Calculations on Ti4Co5Ni in P4/mmm (+0.5% biaxial strain in the (110) plane) with PBEsol yield a spin polarization near the Fermi level of -16.63 %, an energy difference ΔE with respect to the unstrained lattice of 0.722 meV per atom and an average of the two in-plane principal stresses (tension taken as positive) of 1.736 GPa.